Crystal & Symmetry & Theory & Result \\
\hline
Be1 Hg3 Te4 & No. 121 & r2SCAN+rVV10 & Hg-projected mean phonon frequency 60 cm-1; Be-projected mean phonon frequency 404 cm-1; Te-projected mean phonon frequency 112 cm-1 \\
Al2 Mg1 S2 Se2 & No. 166 & r2SCAN+rVV10 & Mg-projected mean phonon frequency 234 cm-1; Al-projected mean phonon frequency 317 cm-1; Se-projected mean phonon frequency 152 cm-1; S-projected mean phonon frequency 247 cm-1 \\
Cr1 F5 K2 O1 & No. 63 & r2SCAN+U & K-projected mean phonon frequency 116 cm-1; Cr-projected mean phonon frequency 377 cm-1; O-projected mean phonon frequency 410 cm-1; F-projected mean phonon frequency 289 cm-1 \\
YOF (yttrium oxyfluoride) & No. 14 & DFT (r2SCAN) & Y-projected mean phonon frequency 206 cm-1; O-projected mean phonon frequency 434 cm-1; F-projected mean phonon frequency 257 cm-1 \\
Na1 P1 Rb2 & No. 194 & r2SCAN+rVV10 & Rb-projected mean phonon frequency 72 cm-1; Na-projected mean phonon frequency 140 cm-1; P-projected mean phonon frequency 153 cm-1 \\
Cs2PtH6 & Fm-3m & DFT (r2SCAN) & Cs-projected mean phonon frequency 54 cm-1; Pt-projected mean phonon frequency 89 cm-1; H-projected mean phonon frequency 1110 cm-1 \\
La1 Mn1 O1 Se2 & No. 12 & DFT (r2SCAN) & La-projected mean phonon frequency 117 cm-1; Mn-projected mean phonon frequency 190 cm-1; O-projected mean phonon frequency 343 cm-1; Se-projected mean phonon frequency 127 cm-1 \\
Mg$_{3}$V$_{2}$O$_{8}$ (magnesium orthovanadate) & No. 64 & DFT (r2SCAN) & Mg-projected mean phonon frequency 314 cm-1; V-projected mean phonon frequency 420 cm-1; O-projected mean phonon frequency 461 cm-1 \\
Ag2 In2 S1 Te3 & No. 5 & r2SCAN+rVV10 & Ag-projected mean phonon frequency 74 cm-1; In-projected mean phonon frequency 117 cm-1; Te-projected mean phonon frequency 109 cm-1; S-projected mean phonon frequency 242 cm-1 \\
Al6 C3 N2 & No. 166 & DFT (r2SCAN) & Al-projected mean phonon frequency 383 cm-1; C-projected mean phonon frequency 661 cm-1; N-projected mean phonon frequency 538 cm-1 \\
Tm2Sn2O7 & Fd-3m & DFT (r2SCAN) & Tm-projected mean phonon frequency 115 cm-1; Sn-projected mean phonon frequency 226 cm-1; O-projected mean phonon frequency 445 cm-1 \\
Sr2FeTaO6 & P21/c & r2SCAN+U & Sr-projected mean phonon frequency 128 cm-1; Fe-projected mean phonon frequency 254 cm-1; Ta-projected mean phonon frequency 184 cm-1; O-projected mean phonon frequency 403 cm-1 \\